At the r2SCAN meta-GGA level, YHf2Pt2 in I4/mmm shows an average Y Bader charge of 1.69 e, an average Hf Bader charge of 1.51 e and an average Pt Bader charge of -2.36 e. At the r2SCAN meta-GGA level, Ir1 Pd2 S2 in Ibam, no. 72 shows a ⟨ε2^inter⟩ (800–2500 nm) of 24. At the r2SCAN+rVV10 level, YCmSe3 in Cmcm, no. 63 shows a net magnetisation of 0.00 μB per formula unit. At the r2SCAN+rVV10 shifted to the HSE06 gap level, As2 O1 Sr4 in P21/m, no. 11 shows a nb(589 nm) of 3.04, a 589 nm refractive index for polarization 5° off the c-axis of 3.06 and a refractive index at 589 nm nearly normal to the bc plane of 3.38.